DFT results

- PbIn2S4 (C2/m): r2SCAN density 5.34 g/cm³, energy above competing phases 25 meV/atom, cohesive energy 3.50 eV/atom [lab value: PbIn2S4 (monoclinic): density = 5.5 g/cm³]
- K2SnTe3 (Cmce), (001) surface: r2SCAN surface energy 0.2 J/m2
- AgTaWO6 (R3): r²SCAN (on a learned potential's structures, which DFT didn't relax again where its forces were small, with any size correction from that potential's own relaxations) migration barrier for O by vacancies in all three directions 0.60 eV
- L11 NiCu: r2SCAN bulk modulus 194 GPa
- ordered SnTe0.25S0.75 (Pmn21): r²SCAN+rVV10 formation energy -0.4 eV/atom
- (001)-oriented Sc3AsTe surface (P21/m): r²SCAN+rVV10 work function 2.8 eV
- Li32Ta31MoO64 (Cm): r2SCAN (remark: the magnetic order is undecided) magnetic moment 0.0 μB/atom
- α-elemental gallium: r2SCAN formation energy 0.0 eV/atom
- (210)-oriented cobalt monoboride surface (Pnma): r2SCAN (remark: on (210), next to B and Co) energy of NH3's fragments side by side in r2SCAN -1.22 eV
- ordered ZrSb0.5P0.5 (P63/mmc): r2SCAN bulk modulus 121 GPa
- Rb2In4O7 (P-31m): r2SCAN density 6.05 g/cm³, energy above competing phases 13 meV/atom, cohesive energy 4.15 eV/atom [lab value: density = 6.13 g/cm³ (calculated from X-ray cell)]
- (201)-oriented PbPtTe surface (P213): RPBE adsorption energy of OH by RPBE 0.22 eV, adsorption energy of OOH by RPBE 3.50 eV, adsorption energy of OH less that of OOH by RPBE -3.276 eV
- wurtz-stannite Cu2MgSiSe4: r2SCAN electronic permittivity by r2SCAN 7.04
- ScNb2O6 (P21/c): r2SCAN formation energy -3.1 eV/atom
- Fe4Ni5 (I4/mmm): r2SCAN magnetic moment 1.7 μB/atom
- Sr3AlAs3 (Cmce): PBEsol formation energy -1.1 eV/atom